## Y2O3 bulk (space group Ia-3), etch reaction 1/2 Y2O3(s) + 3 HCl(g) + 2 N2H4(g) → YCl3(N2H4)2(g) + 1.5 H2O(g)
r²SCAN+rVV10 results
energy change of the overall reaction per etched atom: -1.79 eV

## α-PdCl2 (110) surface, reaction Pd* + 2 Cl* + CF3COOH(g) → Pd vacancy + PdCl(CF3COO)(g) + HCl(g) at a top Pd atom (originally bonded to 4 Cl), simulation cell with a 1.55 nm² cross-section parallel to the surface
RPBE//r²SCAN+rVV10 results
remark: r2SCAN+rVV10 missed its lab check on which materials etch
energy change of the overall reaction per etched atom: 2.62 eV

## (101)-oriented ZnF2 surface, reaction Zn* + 2 F* + 2 CH4(g) → Zn vacancy + Zn(CH3)2(g) + 2 HF(g) at a top Zn atom (originally bonded to 5 F), simulation cell with a 1.32 nm² cross-section parallel to the surface
HSE06-D3(BJ)//r²SCAN+rVV10 results
remark: r2SCAN+rVV10 missed its lab check on which materials etch
energy change of the overall reaction per etched atom: 5.11 eV

## NiF2 bulk (space group P42/mnm), etch reaction NiF2(s) + 2 HCOOH(g) → Ni(HCOO)2(g) + 2 HF(g)
RPBE//r²SCAN+rVV10 results
remark: only r2SCAN+rVV10 has a lab check's verdict; another spin state is close in energy
energy change of the overall reaction per etched atom: 1.25 eV

## MgF2(110), reaction Mg* + 2 F* + en(g) → Mg vacancy + MgF2(en)(g) (en = ethylenediamine) at a top Mg atom (originally bonded to 5 F), 1.58 nm² cell
HSE06-D3(BJ)//r²SCAN+rVV10 results
remark: not checked against measurements
energy change of the overall reaction per etched atom: 3.87 eV

## bare bixbyite Sc2O3(111) surface, reaction Sc* + 3 CF3COOH(g) → Sc vacancy holding 3 H + Sc(CF3COO)3(g) at a top Sc atom (originally bonded to 5 O), simulation cell with a 1.67 nm² cross-section parallel to the surface
r²SCAN+rVV10 results
remark: this method missed its lab check on which materials etch
energy change of the overall reaction per etched atom: -0.61 eV

## LaCl3 bulk (space group P63/m), etch reaction LaCl3(s) + H2(g) → LaHCl2(g) + HCl(g)
r²SCAN+rVV10 results
energy change of the overall reaction per etched atom: 5.99 eV

## CoCl2(10-14) with one added CoCl2 unit, reaction Co* + 2 Cl* + H2(g) → CoHCl(g) + HCl(g) at the added Co atom (originally bonded to 4 Cl), simulation cell with a 1.49 nm² cross-section parallel to the surface
rev-vdW-DF2//r²SCAN+rVV10 results
remark: r2SCAN+rVV10 missed its lab check on which materials etch; a structure isn't fully relaxed
energy change of the overall reaction per etched atom: 2.97 eV